Simulation summary

At the PBEsol on HSE06 geometries level, a Ga vacancy (charge -1; spin moment 2 μB; 6.1 Å into the GaN from the interface at the Ga face (0001) of GaN; nearest its centre are N at 2.0 Å, N at 2.1 Å and N at 2.2 Å) in a stack of Al<sub>2</sub>O<sub>3</sub> layer on the (0001) surface of GaN (remark: atoms' shifts narrowly missed their lab check; one small model of the interface; the glass has partly ordered) shows a defect-induced Ga 2p core-level binding energy shift (initial-state approximation, single atom at 3.1 Å from the defect centre, 2nd highest in value of 3 groups there) of -0.53 eV, an initial-state Ga 2p core-electron binding energy shift (ΔCEBE) induced by the defect on one atom lying 3.1 Å from its centre, the highest in value of 3 classes at that radius of -0.36 eV, a defect-induced ΔE<sub>B</sub>(Ga 2p) (initial state, one atom 3.2 Å from the defect center, 3rd highest of 3 distinct values there) of -0.62 eV, a defect-induced Ga 2p core-level binding energy shift (initial-state approximation, single atom at 3.2 Å from the defect centre, 2nd highest in value of 3 groups there) of -0.56 eV, an initial-state Ga 2p binding-energy shift caused by the defect (mean over 5 atoms 3.2 Å from the defect's centre, the highest in value of 3 sorts there) of -0.41 eV and a defect-induced initial-state N 1s CLS of a single atom at 3.2 Å from the centre of the defect of -0.26 eV. At the HSE06 on r²SCAN geometries level, an O atom (bonded to 2 In and 1 Zn; 3.60 Å from the defect) at interstitial H (charge +1; as a hydroxyl; nearest metals In at 2.5 Å, In at 2.7 Å, In at 2.8 Å, Zn at 2.9 Å and Zn at 3.1 Å) in amorphous oxide with a metal composition of In:Ga:Zn = 2:1:3 (remark: such values missed their lab check; a learned potential made the glass) shows a ¹⁷O C_Q of 4.75 MHz. According to vdW-DF2, HCOOH adsorption on the pristine TiN(111) slab with Ti termination (molecular adsorbate, areal density 1.08 nm⁻²) (remark: the same calculation in r2SCAN+rVV10 missed its lab check; the program warned about an electronic state; may include a change of the slab's magnetic state; at best metastable, as a reacted form is lower in r2SCAN+rVV10) has a ΔE<sub>ads</sub> (negative means binding) of -2.77 eV. According to r²SCAN+rVV10, scandium-doped HfO<sub>2</sub> in the polar Pca2_1 phase, Sc on 6.25% of cation sites with compensating V_O on 1.56% of O sites (ε<sub>xx</sub> = ε<sub>yy</sub> = -2% referred to the polar phase's (001) plane, this phase's own lowest-energy orientation, one SQS realization, Hf<sub>30</sub>Sc<sub>2</sub>O<sub>63</sub>) has an effective coordination of Sc atoms of 6.2, a mean bond length of scandium atoms of 2.133 angstrom, an effective coordination of Hf atoms of 6.7, a mean bond length of hafnium atoms of 2.125 angstrom, an effective coordination of O atoms of 3.4 and a mean bond length of oxygen atoms of 2.125 angstrom. According to PBE0-D4//rev-vdW-DF2, the sublimation Y2(OtBu)2(C5H5)4(s) → Y2(OtBu)2(C5H5)4(g) (molecular crystal, sp. gr. P21/c, Z(primitive) = 2, assumed isotypic with the Er analogue) (remark: the same calculation in rev-vdW-DF2 missed its lab check on differences between like compounds) has a static energy of sublimation ΔE<sub>sub</sub>, phonons and molecular vibrations excluded of 141.6 kJ/mol, a sublimation enthalpy ΔH<sub>sub</sub> at 298 K of 137.5 kJ/mol and a D4 dispersion contribution to the static sublimation energy of 154.9 kJ/mol. At the HSE06-D3(BJ)//r²SCAN+rVV10 level, the reaction Zr(N2H4)2* + 4 F* → Zr vacancy + ZrF4(N2H4)2(g) at a top Zr atom (originally bonded to 6 F) on (100) surface of β-ZrF<sub>4</sub> (1.54 nm² surface cell) (remark: not checked against measurements; a state may be metastable) shows a desorption energy (E<sub>des</sub>) of the etch product of 3.89 eV. At the r²SCAN level, an O atom (bonded to 3 In and 1 Ga; 2.84 Å from the defect) at an O vacancy holding two H (charge +2; as one H on metal and a hydroxyl; the missing O was bonded to 4 In; nearest metals In at 2.1 Å, In at 2.5 Å, In at 2.6 Å, In at 3.1 Å and In at 3.7 Å) in amorphous oxide with a metal composition of In:Ga:Zn = 3:1:1 (remark: such values missed their lab check; a learned potential made the glass; the sign means little, as η is near 1) shows a ¹⁷O C_Q of -3.42 MHz and an electric field gradient asymmetry parameter of 0.99. At the LAK on r²SCAN geometries level, a Zn atom (bonded to 4 O at 1.95 to 2.07 Å) in amorphous In-Zn-O with In:Zn = 1:2 (pristine structure from quench run 4) (remark: such values missed their lab check; a learned potential made the glass) shows a ⁶⁷Zn C_Q of -24.9 MHz. According to DD-RSH-CAM + a hydrogenic model with r²SCAN's band mass, the K<sub>i</sub> defect in tellurium-I (remark: an unsure finite-size correction; a lower state may be missing; spin-orbit coupling matters here, and is left out; this method missed its lab check) has a (+/0) level relative to the valence band maximum of 0.41 eV and a (+/0) level's depth below the conduction band minimum of 0.00 eV. According to rev-vdW-DF2, an ordered monolayer of the sulfonic acid C8H18O3S (R-SO3H → RSO3* + ½ H2, R = octyl) on bare (111)-oriented rhodium surface (grafting density 4.02 molecules/nm², 1 per simulation cell) (remark: not checked against measurements) has an energy of reaction per attached molecule starting from the unfunctionalised substrate and the gas (negative if downhill) of -1.70 eV, a SAM formation energy per area vs the unfunctionalized surface and gas-phase precursor (favorable when negative) of -6.8 eV/nm² and a work function of the surface without the monolayer of 5.46 eV. At the HISS level, missing N atom near the interface of an Al<sub>2</sub>SiO<sub>5</sub> film on GaN(0001) (in GaN, 6.2 Å from interface 2 (GaN (000-1), N face, against Al<sub>2</sub>SiO<sub>5</sub>), 4 Ga neighbours) (remark: one site in one model; shallow levels aren't counted) shows an equilibrium trap charge state with the Fermi level at E<sub>v</sub> of GaN of 3 e and a stable charge state for the Fermi level at the GaN conduction band minimum of -1 e. According to DD-PBE0 on HSE06 geometries, O<sub>C</sub>–Al<sub>C</sub> in cubic diamond (carbon) (charge -2, spin 1/2, about C1 symmetry, nucleus: C with 3 C at 1.48 to 1.49 Å, with the most spin) has a ¹³C isotropic hyperfine parameter a<sub>iso</sub> of 162 MHz, a b(¹³C) (where A∥ = a + 2b) of 68.9 MHz and a net spin within the atom's Voronoi cell of 0.578 electrons. At the rev-vdW-DF2//r²SCAN+rVV10 level, the reaction O-H* + SiCl4 + MeNH2 → O-SiCl3* + MeNH2·HCl (first ligand exchange) on (101) face of α-cristobalite (SiO<sub>2</sub>) bearing 4.9 single silanols (≡Si–OH) per square nanometre (1.63 nm² supercell) (remark: r2SCAN+rVV10 missed its lab check on barriers) shows an activation energy E<sub>a</sub> measured from the adsorbed state of 0.43 eV, a transition state energy E<sub>TS</sub> referenced to the non-interacting reactants of -0.87 eV, a back-reaction barrier from the surface-bound products of 1.46 eV and a maximum rise in energy from any state to a later one on the full reaction and desorption profile of 1.51 eV. At the r²SCAN+rVV10 level, the etch step *InF3 + HF(g) → *InF3-F + H (on 1 O) (HF splitting its H-F bond) on fluorinated bixbyite In2O3(111), with 10.1 F per nm² (at a site with one In that starts bonded to O at 2.09, O at 2.17, O at 2.29, F at 2.11, F at 2.16 and F at 2.24 Å, 1.78 nm² cell) (remark: a surface atom is also pulled from its site; the surface has many forms, and lower ones may exist) shows an In–F distance of the newly created bond at the product geometry of 1.98 angstrom. According to binary-encounter-Bethe (BEB) theory on G0W0 levels//ωB97X-D3(BJ), gaseous CoCp(chd) (name: (1,3-cyclohexadiene)(cyclopentadienyl)cobalt) (remark: not checked against measurements) has a maximum total electron-impact ionization cross section of 32.3 Å² and an electron energy at which the ionization cross section peaks of 78 eV. At the rev-vdW-DF2//r²SCAN+rVV10 level, the reaction Hf(NMe2)4 → Hf(NMe2)3* + NMe2* (dissociative adsorption) on bare (110) face of rutile SnO<sub>2</sub> (1.29 nm² surface cell) (remark: not checked against measurements; an electron probably moves on adsorption; charge probably enters the slab's conduction band, so it's sensitive to the k-mesh and method; sensitive to the slab's thickness; the surface has already gained unpaired spins) shows a binding energy before reaction (negative if bound) of -4.11 eV.